ordered Hf0.5Ti0.5Ru (P4/mmm) by PET-OMat-S (machine-learned potential) -> enthalpy of formation -0.73 eV per atom
HgMg3Te2Se2 (Amm2) by SevenNet-0+D3(BJ) (machine-learned potential) -> enthalpy of formation -0.79 eV per atom
CuIn3P2Se2 (P-4m2) by r2SCAN -> enthalpy of formation -0.46 eV per atom
Mg2CuGaS4 (I-42m) by PBEsol -> enthalpy of formation -0.99 eV per atom
Ga2Al2N3P (Cmm2) by PBEsol -> enthalpy of formation -0.66 eV per atom
K2InH5 (P4/mmm) by r2SCAN -> enthalpy of formation -0.12 eV per atom
Ba2OPo (P4/nmm) by PBEsol -> enthalpy of formation -2.14 eV per atom
CaZr2Pt2 (I4/mmm) by rev-vdW-DF2 -> enthalpy of formation -0.83 eV per atom